DFT results

Crystal	Symmetry	Case	lab value	Theory	Remark	Result
orthorhombic BAl₄AsSb₄	#44	-	-	B3LYP	-	calculated smallest direct gap 0.980 eV
monoclinic Ca₂CPNIBr	#6	-	-	HSE06 hybrid DFT	-	calculated smallest direct gap 3.699 eV
orthorhombic Sc₃SbIn₂F₁₄	#44	-	-	HSE06 hybrid DFT	-	calculated smallest direct gap 5.116 eV
triclinic C₁₂H₁₆NiO₂S₈	#2	at 4 GPa	-	OFR2	-	calculated smallest direct gap 0.470 eV
monoclinic TeBr₃	#8	-	-	TASK	-	calculated smallest direct gap 2.796 eV
hexagonal CHBr₃	#173	at 8 GPa	-	TASK	-	calculated smallest direct gap 4.187 eV
rhombohedral P	#166	-	P (A17, Cmce): band gap 0.3 eV	DD-r2SCANH	-	calculated smallest direct gap 4.934 eV
trigonal BaMgAg₂As₂O₈	#147	-	-	HSE06 hybrid DFT	-	calculated smallest direct gap 4.051 eV
tetragonal Ag₃TlGa₂Se₆	#82	-	-	HSE06 hybrid DFT	-	calculated smallest direct gap 0.858 eV
Al4CO4	Cmc21	+0.5% uniaxial strain along [100]	-	HSE06 hybrid DFT	-	calculated smallest direct gap 5.308 eV; median energy of the optical transitions 10.88 eV; energy relative to the unstrained cell 0.208 meV/atom; uniaxial stress, positive in tension 1.155 GPa
cubic Pb₂ZnWO₆	#225	-	-	WC	-	calculated smallest direct gap 2.692 eV
monoclinic HgN₆	#14	+1.5% biaxial strain in the (100) plane	-	TPSSh	-	calculated smallest direct gap 3.363 eV
SrLa2PbO6	R-3	on the lattice of CaLa2PbO6	-	HSE06 hybrid DFT	-	calculated smallest direct gap 5.095 eV; median energy of the optical transitions 9.985 eV
AgCd2InSe4	Cm	-	-	HSEsol	-	calculated smallest direct gap 0.611 eV
orthorhombic SnZn₄S₃Se₂	#44	-	-	WC	-	calculated smallest direct gap 1.272 eV
rhombohedral MgHg₄S₂Se₃	#160	-2.25% biaxial strain in the (0001) plane	-	HSE06 hybrid DFT	-	calculated smallest direct gap 0.321 eV
orthorhombic Ba₂Sr₂Se₃Te	#47	-2% biaxial strain in the (001) plane	-	sX-LDA	-	calculated smallest direct gap 2.074 eV
monoclinic C₂H₃AgClN	#11	at 0.5 GPa	-	rVV10	-	calculated smallest direct gap 3.109 eV
trigonal InGa₂Al₃N₆	#156	-0.75% biaxial strain in the (0001) plane	-	DFT (PBEsol)	-	calculated smallest direct gap 1.115 eV
rhombohedral Y₆WS₁₂	#148	-1.6% biaxial strain in the (0001) plane	-	HSE06 hybrid DFT	-	calculated smallest direct gap 1.487 eV; hole mass (harmonic mean over directions) 0.604 m_e; energy relative to the unstrained cell 4.856 meV/atom; mean in-plane stress, positive in tension -2.052 GPa
tetragonal Sn₄GeTe₅	#139	-	-	r2SCAN meta-GGA	doubtful: the gap is so narrow that the bands may be crossed or inverted	calculated smallest direct gap 0.107 eV
rhombohedral SiNH₆F	#160	-	-	RS-DDH	-	calculated smallest direct gap 8.786 eV
Bi4As4Se8TeS3	Pm	-	-	r2SCAN0	-	calculated smallest direct gap 1.195 eV
orthorhombic SnSi₃	#59	-	-	r2SCAN meta-GGA	-	calculated smallest direct gap 0.611 eV